crystal; space group; system; functional; remark; result
baddeleyite-type HfO₂; -; Mg-for-Hf substitution (MgHf), charge state +1, 1 unpaired electron; r²SCAN; rough, as a distortion around the defect is nearly unstable; Mg–O stretching force constant for the 7th nearest O atom 0.4 eV/Å²
protolytic elimination of C₂H₆ from Zn(C₂H₅)(NH₂) + NH₃ to form Zn(NH₂)₂ in the gas phase; -; -; PBE0-D3(BJ)//ωB97X-D3(BJ); -; enthalpy of reaction at 298 K -38.4 kJ mol⁻¹
NbAl₃; I4/mmm; Mn-for-Nb substitution (MnNb), chemical potentials bounded by the elemental phases or spontaneous vacancy formation, competing compounds not considered; PBEsol on r2SCAN geometries; not checked against measurements; "solution energy of Mn under Nb-rich conditions, relative to bulk Mn 1.30 eV; solution energy of Mn under Al-rich conditions, relative to bulk Mn -0.39 eV"
the aqueous cleavage of the Ge-O bond of Ge(OH)3-OH by OH⁻; -; 3 further explicit waters, etchant at 1 mol/L, associative path; PBE0-D3(BJ)/SMD//B3LYP-D4; this method missed its lab check; "Gibbs free energy of activation ΔG‡ at 25 °C for the greatest climb from the reactants or any previously reached minimum 36.5 kJ mol⁻¹; log10 of the pseudo-first-order Eyring rate constant per bond in s⁻¹ at 25 °C and 1 mol/L etchant 6.4"
hydroxylated β-Ga₂O₃(010) (5.8 terminal + 5.8 bridging OH per nm²) with adsorbed MoCl₅; -; coverage 0.73 per nm², reacted: MoOCl5 (with O from the surface, on Ga); HSE06-D3//r2SCAN+rVV10; "not checked against measurements; other products may be lower"; energy change on reactive adsorption of the gas-phase molecule (negative if exothermic) -2.86 eV
rutile TiO₂; P4₂/mnm; Cu-for-Ti substitution (CuTi), spin magnetic moments of 2 and 1 μB in charge states -1 and -2, respectively; r²SCAN; "depends on the cell's size; from an extrapolated curve; such barriers missed their lab check, and real ones can be far lower"; E_b,n (classical, CC diagram, q = -1 before capture) 0.39 eV
Si(100)-(2×1):H,OH with one of each on every dimer and all OH along the same edge of the row; -; intact adsorbed TiI4, adsorbed at a surface density of 0.85 × 10¹⁴ per cm²; r2SCAN on r2SCAN+rVV10 geometries; the surface is metastable, as it has a lower form; adsorption-induced vacuum level shift ΔE_vac (relative to the surface without adsorbate) 0.70 eV
amorphous ternary oxide containing indium and zinc in a mole ratio of 2 to 1; -; "O atom (bonded to 4 In; 3.54 Å from the defect) at an O vacancy (charge +2; the missing O was bonded to 2 In and 2 Zn; nearest metals Zn at 2.1 Å, In at 2.4 Å, Zn at 2.5 Å, In at 2.7 Å and In at 3.2 Å)"; HSE06 on r2SCAN geometries; "such values missed their lab check; a learned potential made the glass; the sign means little, as η is near 1"; ¹⁷O NMR quadrupolar coupling parameter C_Q -2.32 MHz
step from cyclo[C(O)CCH₂CHCCCH₂CH₂]* and O* (initial state) to cyclo[C(O)CCHCHCCCH₂CH₂]* and OH* (final state) on the Ir(100) facet; -; -; harmonic transition-state theory on r2SCAN+rVV10//rev-vdW-DF2; the same calculation in rev-vdW-DF2 missed its lab check on barriers; "log10 of the forward reaction rate per site in s⁻¹ at unit coverages and 200 °C 0.2; log10 of the forward reaction rate per site in s⁻¹ at unit coverages and 300 °C 2.4; log10 of the forward reaction rate per site in s⁻¹ at unit coverages and 400 °C 4.0; log10 of the site-normalized backward rate constant in s⁻¹ at unit coverages, 300 °C 0.2"
initially clean NiSi(010) (Pnma setting, b the shortest axis) after adsorption of 14.2 N/nm²; -; simulation cell with a 1.13 nm² cross-section parallel to the surface; r2SCAN+rVV10; "a rebuilt layer, which a real surface needn't reach; the starting surface has a lower form"; "mean Bader charge of lifted surface Si bonded to 3 N from the added atoms, before modification 0.79 e; mean Bader charge after the modification, lifted surface Si bonded to 3 N of the added atoms 2.81 e; mean intact Si–Ni back-bond length prior to modification for a raised surface Si atom that binds 3 added N 2.223 angstrom; mean interatomic distance r(Si–Ni) in the modified structure for intact back bonds of outward-displaced surface Si coordinated by 3 added N 2.358 angstrom"
amorphous ternary oxide containing gallium and zinc in a mole ratio of 1 to 2; -; "Zn atom (bonded to 4 O; 3.91 Å from the defect) at interstitial H (charge +1; as a hydroxyl; nearest metals Ga at 2.3 Å, Zn at 2.4 Å, Ga at 2.4 Å, Ga at 2.6 Å and Zn at 2.7 Å)"; LAK on r2SCAN geometries; "such values missed their lab check; a learned potential made the glass"; C_Q (e²qQ/h) of ⁶⁷Zn 43.5 MHz
rock-salt MgO:Sc,Li with 2 Sc_Mg and 2 Li_Mg in 16 formula units; -; lowest-energy config. found, stress = 0, SG C2/m; r2SCAN+rVV10; not checked against measurements; "mean distance between magnesium and its coordinating neighbours 2.097 angstrom; shortest bond distance involving magnesium 2.051 angstrom; Mg-site ECoN 6; greatest distance of any Mg atom from its ideal site 0.06 angstrom; mean distance between scandium and its coordinating neighbours 2.098 angstrom; shortest bond distance involving scandium 2.031 angstrom"
exchange reaction TaI₅(g) + TiCl₄(g) → TaClI₄(g) + TiCl₃I(g); -; -; ωB97X-D3(BJ); -; "relative entropy ΔS of the singlet TS in step 2 of 2 at 298 K and 1 bar (separated reactants as zero) -184.5 J/(mol K); zero-point part of the activation enthalpy with respect to the separated reactants in step 2 of the 2-step singlet mechanism 2.2 kJ mol⁻¹"
GaAs; -; pair made of a Cu-for-Ga substitution and a H interstitial (Cu_Ga–Hᵢ), spin magnetic moments of 1 and 0 μB in charge states 0 and -1, respectively; HSE06; "from an extrapolated curve; such barriers missed their lab check, and real ones can be far lower"; "ΔE_b for hole capture, q = -1 (classical, from potential energy curves along the configuration coordinate) 0.05 eV; E_b (Marcus), hole capture, q = -1 0.03 eV"
a-InGaZnO (In:Ga:Zn = 1:4:1); -; O atom (bonded to 3 Ga at 1.86 to 1.94 Å), defect-free, melt-quenched sample 6; LAK on r2SCAN geometries; "such values missed their lab check; a learned potential made the glass"; ¹⁷O NMR quadrupolar coupling parameter C_Q 5.74 MHz
gas-phase dissociation GaH2(hmds)⁺ → GaH2 + hmds⁺ (rearranged); -; hmds: bis(trimethylsilyl)amido; ωB97M-V//ωB97X-D3(BJ); not checked against measurements; 0 K dissociation energy 1.68 eV